Q: What does r²SCAN give for an O atom (bonded to 2 In and 1 Zn; 2.97 Å from the defect) at an O vacancy holding two H (charge 0; as two H on metals; the missing O was bonded to 3 In and 1 Zn; nearest metals In at 2.1 Å, In at 2.3 Å, Zn at 2.3 Å, In at 2.4 Å and Zn at 2.9 Å) in InGaZnO4 in the amorphous state (remark: not checked against measurements; a learned potential made the glass; includes a lasting rearrangement of the glass; with the core hole its sign may differ)?
A: The initial-state O 1s binding-energy shift (relative to its element's mean in the defect-free film) is -0.26 eV and the initial-state O 1s binding-energy shift (relative to the same atom without the defect) is 0.36 eV.